First-principles data

- α-cristobalite SiO2(101) with 4.9 single Si-OH groups per nm², reaction O-Si(OEt)3* → O-Si(OH)(OEt)2* + CH2=CH2 (alkene elimination; following O-H* + Si(OEt)4 → O-Si(OEt)3* + EtOH; the grafted Si is bonded to one O of the surface), 1.63 nm² surface cell: transition-state theory on ωB97M-V//r2SCAN+rVV10 (remark: not checked against measurements) base-10 logarithm of the barrier-crossing rate constant in s⁻¹ at 100 °C -17.5, base-10 logarithm of the barrier-crossing rate constant in s⁻¹ at 200 °C -11.1, base-10 logarithm of the barrier-crossing rate constant in s⁻¹ at 300 °C -6.9, base-10 logarithm of the barrier-crossing rate constant in s⁻¹ at 400 °C -4.0
- otherwise H-passivated Si(110) surface, reaction SiH2Cl* → SiH* + HCl(g) (elimination from an adsorbed fragment; the group's Cl leaves with one of its own H atoms) at two bonded surface atoms (Ge-SiH2Cl and Ge-H), 1.25 nm² surface cell: transition-state theory on ωB97M-V//r2SCAN+rVV10 (remark: not checked against measurements; the products lie above the transition state) base-10 logarithm of the barrier-crossing rate constant in s⁻¹ at 400 °C -9.0, base-10 logarithm of the barrier-crossing rate constant in s⁻¹ at 600 °C -3.9, base-10 logarithm of the barrier-crossing rate constant in s⁻¹ at 800 °C -0.6, base-10 logarithm of the barrier-crossing rate constant in s⁻¹ at 1000 °C 1.7